First-principles data

crystal	symmetry	system	functional	remark	result
H-covered Si(001)-(2×1) with rebonded SB step edges, apart from the reacting sites	-	reaction SiH4(g) → SiH3* + H* (dissociative adsorption) at two neighbouring rebonded atoms at a step's foot (bare Si and bare Si), slab model with a 4.73 nm² lateral cell	rev-vdW-DF2//r2SCAN+rVV10	not checked against measurements	precursor-state adsorption energy before reaction (negative = bound) -0.23 eV; E(product) − E(separated reactants) -2.47 eV
Cl atom loss from gaseous RuF₃Cl to form RuF₃	-	-	B2GP-PLYP-D3(BJ)//ωB97X-D3(BJ)	not checked against measurements; a ground state's spin is unsure	D_0 2.41 eV
amorphous In-Ga-Zn oxide (In:Ga:Zn = 3:1:2)	-	O atom (bonded to 1 In and 2 Zn at 1.89 to 2.06 Å), defect-free, quenched sample 1	HSE06 on r2SCAN geometries	such values missed their lab check; a learned potential made the glass	¹⁷O quadrupole coupling C_Q (eQV_zz/h) 4.71 MHz
Pd single atom on defective free-standing 1H-TaS₂ monolayer with one missing Ta atom	-	-	r2SCAN+rVV10 on rev-vdW-DF2 geometries	this method missed its lab check; noisy, as this method makes the sheet falsely magnetic	binding energy at the most stable site, relative to the free atom (positive = bound) 7.06 eV; ETS (through-sheet penetration, free atom = 0) -4.60 eV; ΔE at the most stable site, relative to an adatom on the defect-free sheet -3.92 eV; energy at the top of the pass-through path measured from the adatom state on the pristine monolayer -1.45 eV
the gas-phase dissociative electron attachment e⁻ + WO2(OH)(OtBu) → WO2(OtBu) + OH⁻	-	-	PBE0-D3(BJ)//ωB97X-D3(BJ)	not checked against measurements	thermodynamic threshold energy at 0 K 3.44 eV
amorphous SiO₂ capped with amorphous HfO₂	-	regular Hf atom (as a self-trapping site) (charge -1; spin moment 1 μB; 2.0 Å into the amorphous HfO2 from the interface; nearest its centre are Hf at 0.0 Å, O at 2.1 Å and O at 2.1 Å) in a stack	PBEsol on HSE06 geometries	atoms' shifts narrowly missed their lab check; one small model of the interface; includes a wider rearrangement of the stack	defect-induced initial-state O 1s CLS of a single atom at 2.3 Å from the centre of the defect 0.12 eV; defect-induced initial-state Hf 4f CLS of a single atom at 3.0 Å from the centre of the defect -0.70 eV; defect-induced initial-state Hf 4f binding-energy shift for one atom 3.2 Å from the defect center (lower-valued of 2 site types at that distance) -0.26 eV; defect-induced initial-state Hf 4f binding-energy shift for one atom 3.2 Å from the defect center (higher-valued of 2 site types at that distance) -0.03 eV; defect-induced initial-state O 1s CLS of a single atom at 3.3 Å from the centre of the defect -0.17 eV; defect-induced initial-state Hf 4f CLS of a single atom at 3.4 Å from the centre of the defect -0.13 eV
TiN(111)/o-Hf₀.₅Zr₀.₅O₂/TiN(111) capacitor with 5.6 excess O atoms/nm²	-	interstitial H (2.2 Å into the orthorhombic Hf0.5Zr0.5O2 from the electrode's outer plane that the polarization points away from; nearest its centre are H at 0.0 Å, Zr at 1.9 Å and Zr at 2.1 Å) in a stack	PBEsol on r2SCAN geometries	atoms' shifts narrowly missed their lab check; one small model of the interface; the oxide has a head-to-head domain wall	defect-induced initial-state Zr 3d binding-energy shift for one atom 3.5 Å from the defect center (higher-valued of 2 site types at that distance) -0.03 eV; defect-induced initial-state Ti 2p CLS of a single atom at 3.6 Å from the centre of the defect 0.01 eV; defect-induced initial-state O 1s CLS of a single atom at 3.6 Å from the centre of the defect -0.14 eV
gas-phase reaction AlH(CH3)Cl → AlCl + CH4	-	-	rev-vdW-DF2//PBE0-D3(BJ)	the same calculation in ωB97M-V missed its lab check on main-group barriers	activation enthalpy at 298 K (one step) 294.8 kJ/mol
aqueous reaction HF + Si(OH)3(OSiF2(OSi(OH)3)) → Si(OH)4 + Si(OH)3(OSiF3)	-	1 molar in pure water, molecules treated as undissociated, explicit solvent omitted	ωB97M-V/C-PCM//B3LYP-D4	checked against only a few measurements	Gibbs free energy of reaction at 25 °C -12.8 kJ/mol
second transition state in the aqueous cleavage of the Si-N bond of Si(NH2)3-N(SiH3)2 (a cluster model of silicon nitride) by acid hydrolysis with H3O⁺	-	3 further explicit waters, etchant at 1 mol/L, associative path; at this point: 3 H transfers	ωB97M-V/SMD//B3LYP-D4	-	Wiberg bond index (WBI) for the Si-N bond to the departing group 0.67; net atomic charge of the silicon centre from intrinsic atomic orbitals 1.71 e; intrinsic atomic orbital (IAO) charge of the departing nitrogen -1.33 e
the gas-phase dissociative electron attachment e⁻ + Mo(acac) → Mo + acac⁻	-	acac: acetylacetonato	PBE0-D3(BJ)//ωB97X-D3(BJ)	not checked against measurements; a ground state's spin is unsure	thermodynamic threshold energy at 0 K 0.33 eV
gaseous AuCl(OH2)	-	-	PBE0-D3(BJ)	-	Au-Cl internuclear separation (center-ligand) 2.207 Å; Au-O internuclear separation (center-ligand) 2.131 Å; central Au atomic charge from intrinsic atomic orbitals 0.36 e; net Bader charge on the Au center 0.32 e
gaseous MoHF	-	name: fluorohydridomolybdenum	ωB97M-V//ωB97X-D3(BJ)	not checked against measurements	IE_v 8.53 eV; ionization energy (adiabatic) 8.45 eV; EA (vertical) 0.70 eV; adiabatic electron affinity 1.21 eV; vertical detachment energy of the anion 2.02 eV
CO adsorbed on amorphous SiO2 with 4.1 OH per nm²	-	coverage 0.69 per nm², intact	r2SCAN+rVV10	one small patch, and a learned potential made the glass; the surface is metastable, as it has a lower form	closest nonbonded contact between adsorbate C and surface H 2.10 Å; largest C-O bond length change, adsorbed minus free molecule -0.003 Å
TiN	#225	iron diffusion by exchange with a vacancy, substituting for N, as a complex with a vacant N site	DFT-r2SCAN	not checked against measurements	solute–vacancy binding enthalpy at 0 K (positive when the pair is bound) 0.04 eV
H adsorbed on Si-terminated PtSi(011)	-	axes b < a < c, 1.3 H atoms/nm², most stable site	rev-vdW-DF2	run without spin, though it may be magnetic	perpendicular height of hydrogen measured from the outermost atoms of the clean surface 1.37 Å; nearest H–Si separation 1.50 Å; H Bader charge -0.57 e
O-vacancy defect near the interface of an amorphous SiO₂ film on amorphous InGaZnO₄	-	5.5 Å into the amorphous SiO2 from interface 1, total charge +1, reaction: among the atoms of Si-H-Si, a step that breaks O-Si and Si-H and forms In-O, O-H and Si-Si	HISS	one path at one site in one model; a more direct path may be much lower; not checked against measurements	Ea,fwd 5.66 eV; barrier height for the reverse reaction 3.87 eV
substitutional nitrogen impurity (N_O) in low-density (4.75 g cm⁻³) amorphous InGaZnO₄	-	original O-site coordination: 1 Ga + 2 In at 1.82, 2.06 and 2.11 Å, respectively	HSE06 (relaxed in HSE06)	a learned potential made the glass; not checked against measurements, and a related check on crystals missed; one site in one model	reaction energy for filling the oxygen vacancy with ½N₂ (charge state 0 → -1, Fermi level at the CBM, negative if favorable) 1.02 eV; reaction energy for filling the oxygen vacancy with ½N₂ (charge state +2 → -1, Fermi level at the CBM, negative if favorable) 0.41 eV
a single O adatom on bare θ-TaN(0001), ending in Ta	-	-	transition-state theory on r2SCAN+rVV10 with rev-vdW-DF2's prefactor	this method missed its lab check on barriers; the program warned about an electronic state; the slab's magnetism may be an artefact	Γ_hop per path in the easiest direction at 25 °C 0.52 s⁻¹; Γ_hop per path in the easiest direction at 100 °C 250 s⁻¹; Γ_hop per path in the easiest direction at 250 °C 280000 s⁻¹; Γ_hop per path in the easiest direction at 400 °C 1.4e+07 s⁻¹
CaSn	Cmcm	r2SCAN structure, axes c < a < b	LAK + Boltzmann transport with a constant mean free path	the same calculation in r2SCAN missed its lab check; a component's sign depends on the scattering that is assumed	initial slope dρ_H/dB of the ordinary Hall resistivity for B ∥ a at 295 K (negative if electron-like) -19.7 ×10⁻¹⁰ m³/C; ordinary RH at 295 K (H ∥ b, low-field limit, negative if electron-like) -0.043 ×10⁻¹⁰ m³/C; ordinary Hall resistivity per unit field ρH/B at 295 K for weak B along c (negative for electron-like conduction) -3.93 ×10⁻¹⁰ m³/C; ordinary Hall coefficient R0 in the weak-field limit at 295 K, averaged over directions (negative for electron-like carriers) -7.88 ×10⁻¹⁰ m³/C
zinc-blende GeSi	F-43m	Pt on Si's site, ordered model, neutral	DFT-r2SCAN	rough, as its electronic state depends on the k-points	Pt off-centering distance d_off 0.16 Å
Pca2₁ HfO₂ with 3.12% Ba on cation sites, compensated by vacancies on 1.56% of O sites	-	(001) layer, 0% biaxial strain, one quasi-random Hf₃₁BaO₆₃ structure, lowest polarization-inversion path found with no constraint on the path, 32 formula units	DFT-PBEsol	not checked against measurements	ΔEsw (switching barrier) 34.5 meV per formula unit
Si₂N₂O with an amorphous structure	-	reaction Si-N + H2O → Si-OH + H-N of one molecule with one Si-N bond, at a typical 1.75 Å bond making Si–N–Si angles of 109° and 121°, target Si bonded to 4 N, leaving N to 3 Si	r2SCAN on r2SCAN+rVV10 geometries	not checked against measurements; a learned potential made the glass	energy of the molecular precursor state relative to the gas-phase molecule plus the empty glass -0.10 eV
Ti on Zn's site with added H near the interface of amorphous HfO2 on amorphous InGaZn4O7	-	2.0 Å into the amorphous InGaZn4O7 from interface 1	HISS	one site in one model; shallow levels aren't counted	stable charge state q for any EF in the a-InGaZn₄O₇ gap 3 e
bare W(110)	-	inhibitor layer of p-toluidine (bound by toluidine → C7H8N* + ½ H2), 1.48 nm² cell	RPBE//r2SCAN+rVV10	r2SCAN+rVV10 missed its lab check on layers' densities and losses	reaction energy per additional molecule on increasing the coverage from 0 to 0.7 nm⁻² -0.93 eV; reaction energy per additional molecule on increasing the coverage from 0.7 to 1.3 nm⁻² -0.68 eV; reaction energy per additional molecule on increasing the coverage from 1.3 to 2 nm⁻² 0.84 eV; reaction energy per additional molecule on increasing the coverage from 2 to 2.7 nm⁻² 2.69 eV
clean (111) surface of copper	-	etch step HF(g) → F (on 3 Cu) + H (on 3 Cu) (HF breaking its H-F bond), periodic surface cell, 0.88 nm² in area	r2SCAN+rVV10	not checked against measurements	adsorption energy of the unreacted molecule (negative = exothermic) -0.20 eV; energy of the product relative to the separated reactants -0.70 eV
Pd₅In₃	#55	r²SCAN meta-GGA geometry, axes labelled b, a, c from longest to shortest	LAK	-	resistivity–mean free path product for transport along a, constant-λ approximation 16.7 ×10⁻¹⁶ Ω m²; product of bulk resistivity and electron mean free path for current along b, with constant mean free path 16.0 ×10⁻¹⁶ Ω m²; c-axis ρ₀λ figure of merit in the constant-mean-free-path approximation 13.8 ×10⁻¹⁶ Ω m²; ρ0λ from the directionally averaged conductivity in the constant-mean-free-path approximation 15.4 ×10⁻¹⁶ Ω m²
amorphous In-Ga-Zn-O (In:Ga:Zn = 10:1:1)	-	H atom (of a hydroxyl; nearest O at 1.008 and 1.61 Å; its O has In at 2.08 Å (which has 5 O), In at 2.12 Å (5 O)) at interstitial H (charge -1; as a hydroxyl; nearest metals In at 2.6 Å, In at 2.6 Å, In at 2.8 Å, In at 2.9 Å and In at 3.0 Å)	HSE06 on r2SCAN geometries	such values missed their lab check, which had only other elements; a learned potential made the glass; it may ionize in a larger cell; metals trap two of the electrons, and in HSE06 such forms are almost never as stable as charge +1; includes a lasting rearrangement of the glass	²H quadrupolar coupling constant (C_Q) 0.173 MHz; EFG asymmetry parameter η 0.09
4H-SiC	#186	titanium-vacancy pair (TiSi–VC), on a hexagonal C lattice site and a quasi-cubic Si lattice site, total spin moment 0 μB in the 0 charge state and 1 μB in the -1 charge state	DD-r2SCAN	the spin is unsure; a lower electronic state was found; such barriers missed their lab check, and real ones can be far lower	activation barrier for capture of an electron at charge 0, Marcus model 0.54 eV; activation barrier for capture of a hole at charge -1, Marcus model 1.22 eV
wurtzite Al0.75Sc0.25N with Zn on 8.33% of the cation sites and Hf on 8.33% of the cation sites	-	stress-free, one quasi-random Al28Sc12Hf4Zn4N48 cell, single domain	DFT-PBEsol	the same calculation in r2SCAN+rVV10 missed its lab check	piezoelectric charge constant d33 31.7 pm/V; piezoelectric charge constant d31 -11.5 pm/V; piezoelectric charge constant d15 -3.1 pm/V; clamped-film piezoelectric coefficient d33,f along c 15.17 pm/V
interstitial H in amorphous In-Ga-Zn oxide (In:Ga:Zn = 2:3:1)	-	174-atom sample no. 8, Fermi level at the conduction band minimum, against ½H2	DD-PBE0	a learned potential made the glass; the activation energy is too high, to judge by measurements; the highest saddle's energy is only estimated	sum of the lowest formation energy and the long-range migration barrier, charge +1 0.86 eV
a-GaZnO (Ga:Zn = 2:1)	-	Ga atom (neighbours O at 1.81, 1.82 and 1.84 Å; nearest metal Ga at 2.75 Å; 2.63 Å from the defect) at an O vacancy (charge +1; the missing O was bonded to 3 Ga; nearest metals Ga at 1.5 Å, Ga at 2.2 Å, Ga at 2.6 Å, Zn at 3.3 Å and Ga at 3.3 Å)	HSE06 on r2SCAN geometries	not checked against measurements; a learned potential made the glass; this method's Ga and In couplings were 30 to 70% too small in two measured radicals; the isotropic part lacks core polarization; this form is never the stable one in HSE06	Ga-69 isotropic HFCC 858 MHz; ⁶⁹Ga principal hyperfine coupling (smallest in magnitude) 797 MHz; ⁶⁹Ga hyperfine coupling Ayy (intermediate-magnitude principal value) 800 MHz; principal ⁶⁹Ga hyperfine coupling constant of largest magnitude 977 MHz